DFT results

Within LC-ωPBE-D3(BJ)/SMD//B3LYP-D4, the aqueous oxidation of the Ge-Si bond of Ge(SiH3)F2-SiH3 (a cluster model of SiGe) by HO2⁻ (3 further explicit waters, etchant at 1 mol/L, multistep oxidation) (remark: this method missed its lab check) is found to have a Gibbs energy of the reactant complex relative to the separated reactants (25 °C) of 12.7 kJ/mol, a Gibbs energy of the first intermediate relative to the separated reactants (adduct, 25 °C) of -26.7 kJ/mol, a Gibbs energy of the second transition state relative to the separated reactants (Si-O forms, Ge-Si breaks and Ge-O breaks, 25 °C) of 32.4 kJ/mol, a Gibbs energy of the second intermediate relative to the separated reactants (with the bond broken and nothing in its place, 25 °C) of -18.4 kJ/mol, a Gibbs energy of the third transition state relative to the separated reactants (Ge-O forms and O-O breaks, 25 °C) of 38.6 kJ/mol and a Gibbs energy of the product complex relative to the separated reactants (25 °C) of -498.7 kJ/mol.

Within harmonic transition-state theory on r2SCAN+rVV10//rev-vdW-DF2, transfer of the CH$_{3}$C(O)CHC(CH$_{2}$)O ligand from adsorbed Ru(CH$_{3}$C(O)CHC(CH$_{2}$)O) to the Ru(0001) surface, giving Ru* and CH$_{3}$C(O)CHC(CH$_{2}$)O* (remark: the same calculation in rev-vdW-DF2 missed its lab check on barriers) is found to have a log10 of the forward rate constant in s⁻¹ (200 °C) of 7.1, a log10 of the forward rate constant in s⁻¹ (300 °C) of 8.0, a log10 of the forward rate constant in s⁻¹ (400 °C) of 8.7 and a log10 of the backward rate constant in s⁻¹ (300 °C, per site at unit coverages) of 7.8.

The (F$_\text{O}$–As$_\text{Si}$) defect complex in alpha-quartz SiO$_{2}$ (spin-1/2 center with charge +1 and roughly C1 symmetry) was studied in r2SCAN on HSE06 geometries (remark: this charge is never the stable one), where its net spin on all the As atoms equals 0.39 electrons, its net spin on all the F atoms equals 0.00 electrons, its net spin on all the O atoms equals 0.61 electrons and its net spin on all the Si atoms equals 0.01 electrons.

Within rev-vdW-DF2, the reaction Ir(CH2CHCCH2)* → Ir* + CH2CHCCH2* on Ir(111) is found to have a Ir-C distance in the transition state (breaking bond) of 2.56 Å, a magnitude of the transition state's imaginary frequency (rigid slab) of 129 cm-1, a net Bader charge on the adsorbate in the transition state of -0.35 e and a zero-point correction to the forward barrier of -0.02 eV.

H interstitial in an amorphous In-Zn mixed oxide (In:Zn = 2:1 by moles of metal) (average for 4 sites where 1 In and 2 Zn surround the hydroxyl oxygen, Fermi energy at the conduction band edge, chemical potential set by ½H$_{2}$) was studied in HSE06 hybrid DFT (remark: a learned potential made the glass; not checked against measurements), where its formation energy (charge +1) equals -1.29 eV.

A vacancy of O next to a vacancy of Ti in anatase TiO2 in I41/amd (charge -2, atom: O with 2 Ti at 1.82 Å, 2.0 Å from the defect) was studied in r2SCAN ΔSCF (remark: such values missed their lab check; HSE06 may give another structure), where its core-level O 1s binding-energy shift (relative to the perfect crystal) equals -0.58 eV, its initial-state part of the O 1s shift (relative to the perfect crystal) equals -0.45 eV and its final-state (screening) part of the O 1s shift (relative to the perfect crystal) equals -0.13 eV.

Within r2SCAN molecular dynamics, a recoiling As atom in cubic As1 Ga1 in F$\bar{4}$3m (PKA coordinated by 4 Ga, 144-atom supercell, 0 K, recoil direction [-0.2 -1 -0.57], 29° from the direction to a bonded neighbor, impact parameter 1.2 Å with the Ga atom 2.1 Å ahead, single trajectory, PKA energy 22.6 eV) is found to have a potential energy over the perfect crystal's (at 59.73 fs) of 11.97 eV, a potential energy over the perfect crystal's (at 89.58 fs) of 14.39 eV, a potential energy over the perfect crystal's (at 133.91 fs) of 17.11 eV, a potential energy over the perfect crystal's (at 201.41 fs) of 17.92 eV, a potential energy over the perfect crystal's (at 306.41 fs) of 16.61 eV and a potential energy over the perfect crystal's (at 454.83 fs) of 14.50 eV.

Within harmonic transition-state theory on optB88-vdW//rev-vdW-DF2, H$_{2}$O* + O* → 2 OH* on the Pt(111) surface (remark: the same calculation in rev-vdW-DF2 missed its lab check on barriers) is found to have a log10 of the forward rate constant in s⁻¹ (200 °C, per site at unit coverages) of 5.0, a log10 of the forward rate constant in s⁻¹ (300 °C, per site at unit coverages) of 6.2 and a log10 of the forward rate constant in s⁻¹ (400 °C, per site at unit coverages) of 7.1.

Within RPBE, orthorhombic Al2 Ti1 in Cmmm (with lattice parameters ordered a < b) (remark: not checked against measurements) is found to have a Schottky defect formation energy per formula unit (defects far apart) of 4.42 eV, an antisite pair formation energy (defects far apart) of 2.13 eV, a Al Frenkel pair formation energy (defects far apart) of 5.18 eV and a Ti Frenkel pair formation energy (defects far apart) of 5.14 eV.

Within LAK ΔSCF on r2SCAN geometries, the mean line of the regular Hf atoms 3 to 5.5 Å from the metal in the monoclinic HfO2(010) in a stack of Mo(110)/m-HfO$_{2}$(010)/Mo(110) MIM structure with 5.6 added oxygen atoms per nm² (remark: one small model of the interface; the oxide's binding energies are probably too high) is found to have a difference of the Hf 4f binding energy from that of gaseous HfF4 (the solid's counted from the Fermi level, and the gas's from the vacuum level) of -8.21 eV.

Interstitial H (charge +1; 3.0 Å into the amorphous SiO2 from the interface; nearest its centre are H at 0.0 Å, O at 1.0 Å and O at 1.8 Å) in a stack of SiO$_{2}$ on (110) silicon was studied in PBEsol on HSE06 geometries (remark: atoms' shifts narrowly missed their lab check; one small model of the interface), where its initial-state O 1s binding-energy shift caused by the defect (one atom 2.8 Å from the defect's centre, the 2nd highest in value of 3 sorts there) equals 0.90 eV, its initial-state O 1s binding-energy shift caused by the defect (one atom 2.8 Å from the defect's centre, the highest in value of 3 sorts there) equals 1.02 eV, its initial-state Si 2p binding-energy shift caused by the defect (one atom 2.8 Å from the defect's centre) equals 0.70 eV, its initial-state Si 2p binding-energy shift caused by the defect (one atom 2.9 Å from the defect's centre) equals 0.74 eV, its initial-state O 1s binding-energy shift caused by the defect (one atom 3.1 Å from the defect's centre) equals 0.61 eV and its initial-state O 1s binding-energy shift caused by the defect (one atom 3.2 Å from the defect's centre) equals 0.84 eV.

Within r2SCAN+rVV10, SiMe3(NEt2) adsorbed on bare θ-TaN(0001), ending in Ta (associative (non-dissociative) adsorption at 1.12 nm⁻²) (remark: the surface is metastable, as it has a lower form; at best metastable, as a reacted form is lower in r2SCAN+rVV10) is found to have a deformation energy of the surface of 0.15 eV, a deformation energy of the adsorbate of 0.59 eV, an interaction energy of the deformed adsorbate and surface of -1.84 eV and a nonlocal dispersion term of the adsorption energy of -0.90 eV.

Within RPBE, C-doped Cu Σ5 (210)[001] symmetric tilt grain boundary (fcc) (1 solute atom per 0.86 nm²) (remark: the same calculation in r2SCAN missed its lab check) is found to have a segregation energy from an interstitial site in bulk Cu (negative if bound) (most stable site) of -0.53 eV.

Within optB88-vdW on rev-vdW-DF2 geometries, an ordered monolayer of the carboxylic acid C19H38O2 (R-COOH → RCOO* + H*, R = octadecyl, H* on a surface anion) on Al$_{2}$O$_{3}$(0001) (α phase, clean surface) (remark: not checked against measurements; a small difference, which magnifies errors) is found to have a reaction energy per added molecule (on going from 3.41 to 5.11 per nm², negative if favourable) of -3.8 eV.

Within HSE06 on r2SCAN geometries, an O atom (bonded to 3 In and 1 Zn at 1.99 to 2.25 Å) in amorphous In-Ga-Zn oxide (In:Ga:Zn = 3:1:2) (defect-free, quenched sample 5) (remark: such values missed their lab check; a learned potential made the glass) is found to have a quadrupole coupling C_Q of ¹⁷O of 1.97 MHz.

An N atom (bonded to 2 C and Hf, and to Zr of the surface; one of 2 alike) of intact adsorbed Hf(NMe2)4 on clean monoclinic ZrO$_{2}$($\bar{1}$11) slab (θ = 0.75 nm⁻²) was studied in r2SCAN+rVV10, where its bond length N-C equals 1.46 Å, its bond length N-Hf equals 2.22 Å, its bond length N-Zr (to the surface) equals 2.31 Å and its height above the adsorbate-free surface's top heavy atom equals 1.4 Å.

Within RPBE//rev-vdW-DF2, the reaction SiH$_{2}$SiH$_{2}$* → 2 SiH$_{2}$* on Si-terminated tetragonal MoSi$_{2}$(112) is found to have an activation barrier from the adsorbed reactant of 1.15 eV.

One Ne atom in glassy HfO$_{2}$ (one amorphous cell, at the diffusion path's bottleneck, nearest atom 1.56 Å from its center in the gas-free matrix, minimum penetrant–matrix distance Ne–O 2.21 Å) was studied in r2SCAN+rVV10 (remark: not checked against measurements; a learned potential made the glass; bonds of the glass change; the gas only turns or shifts at the saddle; a structure isn't fully relaxed), where its barrier to diffusion (highest point of the easiest path through the glass, relative to the lowest site) equals 2.14 eV.

The reaction SiHCl3 → SiHCl2* + Cl* (opening one of the surface's Si-Si bonds) on Si(100)-(2×1), with one H on each dimer atom (1.18 nm² cell) was studied in r2SCAN+rVV10 (remark: not checked against measurements), where its reaction energy (from the separated reactants to the adsorbed products) equals 0.01 eV.

A Zn atom (bonded to 4 O; 2.69 Å from the defect) (the higher in shift of 2 such) at an O vacancy holding one H (charge +1; as H on metal; the missing O was bonded to 2 In and 1 Zn; nearest metals Zn at 1.8 Å, In at 2.1 Å, Zn at 2.7 Å, In at 2.7 Å and Zn at 2.9 Å) in a-In-Zn-O (cation ratio In:Zn = 1:3) was studied in r2SCAN meta-GGA (remark: not checked against measurements; a learned potential made the glass; includes a lasting rearrangement of the glass; without the cell's charged background, about 0.2 eV higher per unit of positive charge; with the core hole its sign may differ), where its initial-state Zn 1s binding-energy shift (relative to its element's mean in the defect-free film) equals 0.03 eV and its initial-state Zn 1s binding-energy shift (relative to the same atom without the defect) equals -0.05 eV.

Within r2SCAN with HSE06 band edges, Ni on Ge's site in zinc-blende GeSi in F-43m (remark: a further charge may be stable; this method missed its lab check) is found to have a highest stable charge of 0.00 e.

An O vacancy (2.0 Å into the monoclinic HfO2(010) from the electrode's outer plane; nearest its centre are O at 0.1 Å, Hf at 1.9 Å and Ti at 2.0 Å) in a stack of monoclinic HfO$_{2}$(010) slab contacted on both sides by TiN(001), with a surplus of 3.7 O atoms nm⁻² was studied in PBEsol on r2SCAN geometries (remark: atoms' shifts narrowly missed their lab check; one small model of the interface; includes a wider rearrangement of the stack; atoms move off their sites; the defect has rebonded away from its first site), where its initial-state N 1s binding-energy shift caused by the defect (one atom 3.0 Å from the defect's centre, the higher in value of 2 sorts there) equals 0.14 eV, its initial-state O 1s binding-energy shift caused by the defect (one atom 3.2 Å from the defect's centre) equals -0.08 eV, its initial-state Ti 2p binding-energy shift caused by the defect (one atom 3.4 Å from the defect's centre) equals -0.16 eV, its initial-state O 1s binding-energy shift caused by the defect (one atom 3.4 Å from the defect's centre) equals -0.09 eV and its initial-state Hf 4f binding-energy shift caused by the defect (one atom 3.5 Å from the defect's centre) equals 0.23 eV.

a neutral Cl atom interacting with a neutral Ag atom in vacuum (unrestricted formalism, lowest electronic state obtained) was studied in scalar-relativistic r2SCAN, where its expectation value of S² (0.6 Å apart) equals 0.00, its expectation value of S² (0.7 Å apart) equals 0.00, its expectation value of S² (0.8 Å apart) equals 0.00, its expectation value of S² (0.9 Å apart) equals 0.00, its expectation value of S² (1 Å apart) equals 0.00 and its expectation value of S² (1.1 Å apart) equals 0.00.

Within transition-state theory on rev-vdW-DF2//r2SCAN+rVV10 (no better than guessing on published processes), the initial uptake of Hf(NO3)4 after the inhibitor acetylacetone (enol) (100 Pa; a layer with a one-molecule gap in each cell wherever it stays) on clean W(110) vs. a-Si$_{3}$N$_{4}$ bearing 4.3 NH$_{2}$/nm² and 4.3 NH/nm² (p$_{precursor}$ = 10 Pa) (remark: this method missed its lab check on sticking probabilities; first steps on ideal surfaces, not a film's selectivity; one patch of a glass that a learned potential made; the limits are for a further step that takes 1 s or no time; the slab has a lower form; this approach missed its lab check on selectivity; uptake on Si3N4 may be too high; uptake on W(110) may be too high) is found to have a lower limit of log10 of the uptake rate on W(110) over that on Si3N4 (150 °C) of 0.0 and a upper limit of log10 of the uptake rate on W(110) over that on Si3N4 (150 °C) of 1.6.

the reaction Al(N(CH3)2)3Br* → Al(N(CH3)2)3* + Br* on Al-terminated Al3Ta(110) was studied in optB88-vdW//rev-vdW-DF2 (remark: the same calculation in rev-vdW-DF2 missed its lab check), where its activation barrier from the adsorbed reactant equals 0.67 eV.

Within r2SCAN+rVV10, Al,Gd-codoped m-ZrO$_{2}$ (P21/c), 3.12% Al and 3.12% Gd per cation site, compensating V_O on 1.56% of O sites (relaxed lattice parameters and positions (zero stress), one Zr$_{30}$AlGdO$_{63}$ SQS, no configurational averaging) is found to have a mean Bader charge of Al of 2.59 e, a mean Bader charge of Zr of 2.68 e, a mean Bader charge of Gd of 2.20 e and a mean Bader charge of O of -1.35 e.

the aqueous equilibrium [Cu(SO4)(H2O)5] + SO4²⁻ ⇌ [Cu(SO4)2(H2O)4]²⁻ + H2O (ligand, in any protonation state: sulfate) was studied in ωB97M-V/SMD//B3LYP-D4 with 12 explicit outer waters (remark: this method missed its lab check; the method's mean absolute error on like measurements is 1.8 log units), where its log10 of the binding constant at 25 °C equals 0.8 and its standard Gibbs energy of reaction at 25 °C equals -4.3 kJ/mol.

An O atom (bonded to 1 In, 1 Ga and 2 Zn; 2.97 Å from the defect) at interstitial H (charge +1; as a hydroxyl; nearest metals Zn at 2.3 Å, Zn at 2.6 Å, In at 2.6 Å, In at 2.6 Å and Ga at 2.8 Å) in amorphous mixed oxide of indium, gallium and zinc in the atomic proportions 5:1:3 was studied in r2SCAN meta-GGA (remark: such values missed their lab check; a learned potential made the glass), where its quadrupole coupling C_Q of ¹⁷O equals -1.80 MHz and its field-gradient asymmetry η equals 0.53.

An O atom (bonded to 2 In and 1 Ga at 1.85 to 2.12 Å) in low-density amorphous InGaZnO$_{4}$ (4.75 g/cm³) (defect-free, melt-quenched sample 3) was studied in r2SCAN with semicore states (remark: such values missed their lab check; a learned potential made the glass), where its quadrupole coupling C_Q of ¹⁷O equals 4.85 MHz.

A free-standing 1.65 nm diameter [010] nanowire of NiSi in Pnma (60 atoms per repeat, as Ni30Si30, 300 K, current along the wire) was studied in RPBE on rescaled r2SCAN geometries (remark: not checked against measurements; partly reconstructed from the ideal cut), where its ballistic conductance equals 15.6 G₀, its ballistic conductance per cross-sectional area equals 0.548 ×10¹⁵ S/m², its ratio to the bulk's ballistic conductance per area equals 0.972 and its ratio to the bulk's conductivity (at the same constant relaxation time) equals 0.641.

Within HSE06 hybrid DFT, a F$_\text{C}$ center in β-SiC (3C polytype, charge +2, spin 1/2, about C3v symmetry, nucleus: C with 4 Si at 1.88 to 1.89 Å, 3.57 Å from the atom with the most spin, mean of 3 alike) (remark: probably depends on the cell's size) is found to have an isotropic ¹³C hyperfine coupling a of 10.1 MHz, an axial ¹³C hyperfine coupling b (A∥ = a + 2b) of 0.07 MHz, a net spin on the atom (in its Voronoi cell) of 0.001 electrons and a net s spin on the atom (in its PAW sphere) of 0.001 electrons.

Within HSE06 on r2SCAN geometries, an O atom (bonded to 1 In, 2 Ga and 1 Zn; 2.74 Å from the defect) at an O vacancy holding two H (charge 0; as two H on metals; the missing O was bonded to 2 In, 1 Ga and 1 Zn; nearest metals Zn at 1.9 Å, Ga at 2.1 Å, In at 2.5 Å, In at 3.1 Å and In at 3.6 Å) in amorphous mixed oxide of indium, gallium and zinc in the atomic proportions 3:2:1 (remark: such values missed their lab check; a learned potential made the glass) is found to have a quadrupole coupling C_Q of ¹⁷O of 1.60 MHz.